Simulation summary

Calculations on Li4CeSn2 in R-3m (temperature: 300, doping: 20) with a relaxation time of 10 fs in LDA with spin-orbit coupling yield a (S²σ)_max for electron doping (CRTA, τ = 10 fs, T = 300 K) of 1.8 μW/(cm K²) and a (S²σ)_max for hole doping (CRTA, τ = 10 fs, T = 300 K) of 24.9 μW/(cm K²).
Calculations on chalcopyrite ZnSnP2 in I-42d (temperature: 300, doping: 18) with a relaxation time of 10 fs in r2SCAN with spin-orbit coupling yield a (S²σ)_max for electron doping (CRTA, τ = 10 fs, T = 300 K) of 21.4 μW/(cm K²) and a (S²σ)_max for hole doping (CRTA, τ = 10 fs, T = 300 K) of 14.7 μW/(cm K²).
With a relaxation time of 10 fs in r2SCAN with spin-orbit coupling, we obtain for Sb4 Se1 Te2 in R$\bar{3}$m, rhombohedral (temperature: 300, doping: 20) a (S²σ)_max for electron doping (CRTA, τ = 10 fs, T = 300 K) of 30.0 μW/(cm K²) and a (S²σ)_max for hole doping (CRTA, τ = 10 fs, T = 300 K) of 8.8 μW/(cm K²).
Calculations on As1 K1 P2 Zn4 in R$\bar{3}$m, rhombohedral (temperature: 300, doping: 20) with a relaxation time of 10 fs in r2SCAN with spin-orbit coupling yield a (S²σ)_max for electron doping (CRTA, τ = 10 fs, T = 300 K) of 33.6 μW/(cm K²) and a (S²σ)_max for hole doping (CRTA, τ = 10 fs, T = 300 K) of 6.3 μW/(cm K²).
Calculations on As1 Ca2 I1 in R$\bar{3}$m, rhombohedral (temperature: 300, doping: 19) with a relaxation time of 10 fs in r2SCAN with spin-orbit coupling yield a (S²σ)_max for electron doping (CRTA, τ = 10 fs, T = 300 K) of 10.7 μW/(cm K²) and a (S²σ)_max for hole doping (CRTA, τ = 10 fs, T = 300 K) of 4.2 μW/(cm K²).